Simulation summary

When Ti2ZrMoSi4 [Pm] (+3.6% uniaxial strain along [100]) is calculated with r2SCAN, the average DOS within approximately ±0.2 eV of the Fermi level is 0.497 states/eV per atom.

When Ag1 F1 [#221] is calculated with PBEsol (remark: doubtful), the average DOS within approximately ±0.2 eV of the Fermi level is 0.148 states/eV per atom.

When Cd1 Cu3 S4 [#156] is calculated with LDA, the average DOS within approximately ±0.2 eV of the Fermi level is 0.627 states/eV per atom, the isotropic shear modulus μ (Hill approximation) is 15.12 GPa, the E$_{VRH}$ is 43.07 GPa, the second-order elastic constant C$_{11}$ is 110.4 GPa, the second-order elastic constant C$_{12}$ is 84.65 GPa and the second-order elastic constant C$_{13}$ is 78.32 GPa.

When Br1 Sb1 Sr1 [#69] (in the BaSbBr lattice) is calculated with revPBE+D3(BJ), the average DOS within approximately ±0.2 eV of the Fermi level is 0.665 states/eV per atom.

We ran PBE on an isolated sheet of As2 Br2 Hf1 Zr1 (remark: doubtful) and found that its average DOS within approximately ±0.2 eV of the Fermi level is 0.205 states/eV per atom.

When Nb1 S1 Se3 W1 [#156] (+2% isotropic strain within the (0001) plane) is calculated with PBE, the average DOS within approximately ±0.2 eV of the Fermi level is 0.497 states/eV per atom.

When Co1 Rh1 Ru1 Ta1 [#47] (pressure: 7.5 GPa) is calculated with PBE, the average DOS within approximately ±0.2 eV of the Fermi level is 0.911 states/eV per atom and the average Fermi velocity is 3.831 10⁵ m/s.

When PtPdGeSi [Pmc21] is calculated with PBEsol, the average DOS within approximately ±0.2 eV of the Fermi level is 0.282 states/eV per atom.

When Co2 Nb1 Ru2 Ta1 [#44] is calculated with r2SCAN, the average DOS within approximately ±0.2 eV of the Fermi level is 1.276 states/eV per atom.

We ran PBEsol on Mn2 Nb2 Sc1 Ta1 [#44] (-1% isotropic strain within the (001) plane) and found that its average DOS within approximately ±0.2 eV of the Fermi level is 0.706 states/eV per atom, its E$_{strained}$ − E$_{unstrained}$ is 2.093 meV per atom and its average of the two in-plane principal stresses (tension taken as positive) is -1.983 GPa.

We ran LDA on TaNbSiGe [Pmm2] (at 6 GPa) and found that its average DOS within approximately ±0.2 eV of the Fermi level is 0.368 states/eV per atom.

We ran AM05 on an isolated sheet of Nb1 Pd1 S6 Ta1 (+1% equibiaxial in-plane strain) and found that its average DOS within approximately ±0.2 eV of the Fermi level is 0.167 states/eV per atom.

When N1 Ta1 [#187] (in the WN lattice) is calculated with PBEsol, the average DOS within approximately ±0.2 eV of the Fermi level is 0.032 states/eV per atom, the isotropic shear modulus μ (Hill approximation) is 296.1 GPa, the E$_{VRH}$ is 729.7 GPa, the second-order elastic constant C$_{11}$ is 822.7 GPa, the second-order elastic constant C$_{12}$ is 292.9 GPa and the second-order elastic constant C$_{13}$ is 224.8 GPa. Measurements on unstrained N1 Ta1 (ε, P-62m) find a Young's modulus of 575.65 GPa (293 K).

We ran LDA on C3 Nb2 Ta1 [#71] and found that its average DOS within approximately ±0.2 eV of the Fermi level is 0.325 states/eV per atom.

When In2RuFeO6 [R3] (on the lattice of Bi2RuFeO6) is calculated with PBEsol (remark: doubtful: the average over energy may be far from the value at the Fermi level itself, and can even change the other way), the average DOS within approximately ±0.2 eV of the Fermi level is 0.654 states/eV per atom and the spin polarisation near the Fermi level is 13.48 %.

When Al1 Li2 Pd1 [#216] is calculated with LDA, the average DOS within approximately ±0.2 eV of the Fermi level is 0.359 states/eV per atom, the average Fermi velocity is 8.582 10⁵ m/s, the polarization-averaged intraband plasma energy is 7.513 eV and the ⟨ρλ⟩ (orientational average) is 8.075 10⁻¹⁶ Ω m².

When Re1 S4 W1 [#187] (pressure: 1 GPa) is calculated with LDA, the average DOS within approximately ±0.2 eV of the Fermi level is 0.514 states/eV per atom and the maximum site-projected spin moment is 0.000 μ_B.

We ran LDA on O6 Ru1 Sr2 Ti1 [#123] and found that its average DOS within approximately ±0.2 eV of the Fermi level is 0.386 states/eV per atom and its spin polarisation near the Fermi level is 8.51 %.

We ran PBE on L10 NiFe (+1% isotropic strain within the (001) plane) and found that its average DOS within approximately ±0.2 eV of the Fermi level is 0.665 states/eV per atom, its average Fermi velocity is 4.499 10⁵ m/s, its spin polarisation near the Fermi level is -50.53 %, its maximum site-projected spin moment is 2.830 μ_B, its E$_{strained}$ − E$_{unstrained}$ is 1.769 meV per atom and its average of the two in-plane principal stresses (tension taken as positive) is 2.685 GPa. When unstrained Fe0.5Ni0.5 (alloy, Fm-3m) is measured, the ordered moment is 2.54 μB (single crystal, for Fe, 300 K, disordered, neutron scattering).

When Sn [P63/mmc] is calculated with PBEsol (remark: doubtful), the average DOS within approximately ±0.2 eV of the Fermi level is 0.061 states/eV per atom.

We ran PBEsol on CoVO4 [Cmmm] (+1% biaxial strain in the (010) plane) and found that its average DOS within approximately ±0.2 eV of the Fermi level is 0.513 states/eV per atom, its E$_{strained}$ − E$_{unstrained}$ is 3.557 meV per atom and its average of the two in-plane principal stresses (tension taken as positive) is 6.442 GPa.

When Bi1 Cu1 O1 Te1 [#129] (-1% isotropic strain within the (100) plane) is calculated with PBEsol, the average DOS within approximately ±0.2 eV of the Fermi level is 0.073 states/eV per atom, the E$_{strained}$ − E$_{unstrained}$ is 1.610 meV per atom and the average of the two in-plane principal stresses (tension taken as positive) is -1.271 GPa.

When nisbite (NiSb$_{2}$) is calculated with WC, the average DOS within approximately ±0.2 eV of the Fermi level is 0.413 states/eV per atom.

When Fe2 La1 O6 Pb1 [#155] is calculated with revTPSS, the average DOS within approximately ±0.2 eV of the Fermi level is 0.353 states/eV per atom, the spin polarisation near the Fermi level is -49.23 % and the maximum site-projected spin moment is 2.797 μ_B.